Calculated properties

Hf4ZnC2As (P-6m2)
functional: DFT (r2SCAN)
interband ε2 (3 eV): 12
interband ε2 (5 eV): 9.0

SrCaPt (Pnma)
functional: DFT (r2SCAN)
interband ε2 (3 eV): 4.7
interband ε2 (5 eV): 6.0

Nb2CoB2 (Immm)
functional: DFT (r2SCAN)
interband ε2 (3 eV): 17
interband ε2 (5 eV): 12

Mn3B4 (Immm)
functional: DFT (r2SCAN)
interband ε2 (0.5 eV): 57
interband ε2 (0.75 eV): 40
interband ε2 (1 eV): 31
interband ε2 (1.25 eV): 26
interband ε2 (1.5 eV): 24
interband ε2 (2 eV): 20

Ni2TiSi (P63/mmc)
functional: DFT (r2SCAN)
interband ε2 (3 eV): 20
interband ε2 (5 eV): 8.6

IrCu8 (I4/mmm)
functional: DFT (r2SCAN)
interband ε2 (3 eV): 10
interband ε2 (5 eV): 5.4

SrAu2InAl (I-4m2)
functional: DFT (r2SCAN)
interband ε2 (3 eV): 7.6
interband ε2 (5 eV): 4.9

Mg8CuGa2 (C2/m)
functional: DFT (r2SCAN)
interband ε2 (0.5 eV): 84
interband ε2 (0.75 eV): 47
interband ε2 (1 eV): 44
interband ε2 (1.25 eV): 56
interband ε2 (1.5 eV): 49
interband ε2 (2 eV): 30

HfZrPt6 (P63/mmc)
functional: DFT (r2SCAN)
interband ε2 (0.5 eV): 12
interband ε2 (0.75 eV): 18
interband ε2 (1 eV): 21
interband ε2 (1.25 eV): 27
interband ε2 (1.5 eV): 31
interband ε2 (2 eV): 30

Sc2GaP (Cmcm)
functional: DFT (r2SCAN)
interband ε2 (3 eV): 8.9
interband ε2 (5 eV): 9.6

Y3Rh4Sn (R-3m)
functional: DFT (r2SCAN)
interband ε2 (3 eV): 11
interband ε2 (5 eV): 12

Ni8ZnSi2 (Immm)
functional: DFT (r2SCAN)
interband ε2 (3 eV): 8.2
interband ε2 (5 eV): 6.9